Calculated properties

compound, symmetry, case, experiment, method, remark, result
C5H8N4O4, Cc, at 4 GPa, -, rVV10, without LO-TO splitting, highest zone-center phonon 3449 cm-1
C2H7ClN4O4Te, P-1, -, -, rVV10, -, bulk modulus 17 GPa
In3Al4AsP6, R3m, -, -, PET-OMAD-S (machine-learned potential), -, elastic constant C44 29.65 GPa; Poisson's ratio (Hill average) 0.296; Vickers hardness (empirical estimate) 5.164 GPa; longitudinal speed of sound in a polycrystal 5.644 km/s; transverse speed of sound in a polycrystal 3.039 km/s; elastic Debye temperature 356.0 K
Pt5Ni4Co, P4/mmm, -, -, PET-OMat-S (machine-learned potential), -, volume 13 Å³/atom
ordered Ba0.5Sr0.5TiO3, P4/mmm, +0.8% biaxial strain in the (001) plane, "Ba0.5Sr0.5TiO3 (alloy, Pm-3m): optical gap = 3.2 eV (film, spin-coated at 8000 rpm on Si, annealed at 850 C, Tauc plot from reflectance)", r²SCAN, -, calculated band gap 2.2 eV
CrMnPt6, P4/mmm, -2% biaxial strain in the (110) plane, -, r²SCAN, -, lattice constant a 3.915 Å; lattice constant c 7.644 Å; density 18.12 g/cm³; mean distance to the nearest neighbour 2.709 Å; shortest distance from Pt to its first shell of neighbours 2.709 Å; longest distance from Pt to its first shell of neighbours 2.826 Å
MgZn5Se6, R32, -, -, GGA-PBEsol, -, formation energy -0.6 eV/atom
HfBi, P213, -, -, HSE06, without LO-TO splitting, highest zone-center phonon 158 cm-1
Sr2NiCuAs2, P-6m2, -, -, MACE-MPA-0 (machine-learned potential), -, volume 22 Å³/atom
Cd4SnS5, R-3m, -, -, MACE-MPA-0 (machine-learned potential), -, bulk modulus 68 GPa
Mn2Fe3Pt2Ni3, P4/mmm, -, -, WC, doubtful, density of states within about 0.2 eV of the Fermi level 0.755 states/eV per atom; spin polarisation near the Fermi level -4.74 %; largest spin moment on one atom 3.311 μB
Ta2Co3NiSi4, P-4m2, -, -, PET-OMat-S (machine-learned potential), -, bulk modulus 201 GPa
ordered TiReS3.5Se0.5, P3m1, at 2 GPa, -, r2SCAN+rVV10, -, magnetic moment 0.1 μB/atom
NpC6, P4/mmm, -, -, GGA-PBEsol, not the ground state, density 8.207 g/cm³; mean distance to the nearest neighbour 1.604 Å; lattice constant a 4.380 Å; lattice constant c 3.260 Å; mean distance from the C site to its 5 nearest neighbours 1.780 Å
C8H5ClN4, P-1, at 4.5 GPa, -, HSE06+D3(BJ), doubtful: the cell isn't fully relaxed, calculated band gap 3.3 eV
Cd5Hg3S8, P3m1, +1.6% biaxial strain in the (11-20) plane, -, Stillinger-Weber (force field), -, "energy relative to the unstrained cell 4.878 meV/atom; mean in-plane stress, positive in tension 1.930 GPa"
Ti6MoFe, I4/mmm, -, -, r²SCAN, -, volume 16 Å³/atom
Ta8Si, I4/mmm, -, -, PET-OMat-S (machine-learned potential), doubtful: the cell is unstable against strain in DFT, shear modulus (Hill average) 47.91 GPa; Young's modulus (Hill average) 132.5 GPa; elastic constant C11 225.7 GPa; elastic constant C12 193.7 GPa; elastic constant C13 152.7 GPa; elastic constant C33 246.1 GPa
Ag4Sn, C2/m, -, -, HSE06, -, lowest optical phonon at the zone centre (negative if imaginary) 72.25 cm⁻¹
KTlBr2, R-3m, on the lattice of KTlI2, -, r²SCAN, -, bulk modulus 6 GPa
TiVN2, C2/m, -0.75% uniaxial strain along [001], -, LAK, -, density of states within about 0.2 eV of the Fermi level 0.312 states/eV per atom
ordered HgS0.25Se0.25Te0.5, I-4, -, -, r²SCAN, doubtful, formation energy -0.2 eV/atom
Ti5Cu3Ga2, P3m1, -, -, r²SCAN, -, density 6.197 g/cm³; mean distance to the nearest neighbour 2.672 Å; lattice constant a 2.854 Å; lattice constant c 21.63 Å; mean distance from the Ga site to its 12 nearest neighbours 2.772 Å
ordered Ga0.25Sc0.25Al0.5N, I-4m2, -, -, HSE06, -, calculated smallest direct gap 3.280 eV; hole mass (harmonic mean over directions) 0.440 m_e
BaHfBi2O8, C2/m, -, -, MACE-MPA-0 (machine-learned potential), -, formation energy -1.9 eV/atom
Mo3Pt3Co2, Pmm2, +3% shear strain between [001] and [100], -, BLYP, -, magnetic moment 0.4 μB/atom
ScRh4In3, Pmmm, -, -, GGA-PBEsol, -, formation energy -0.6 eV/atom
LaFCl2, P63/mmc, -0.8% biaxial strain in the (0001) plane, -, HSE06+D3, -, lattice constant a 4.125 Å; lattice constant c 13.17 Å; density 3.915 g/cm³; mean distance to the nearest neighbour 2.679 Å; shortest distance from Cl to its first shell of neighbours 2.976 Å; longest distance from Cl to its first shell of neighbours 2.976 Å
Ga5InP4Sb2, Pmm2, -, -, GW (G0W0@r2SCAN), -, calculated band gap 1.1 eV
CaWMnP2, I-4m2, -, -, GGA-PBEsol, -, volume 16 Å³/atom
LaMg5Ga2, Immm, -, -, r²SCAN, -, volume 23 Å³/atom
LaAgSeSO8, P3m1, -, -, WC, -, calculated smallest direct gap 2.726 eV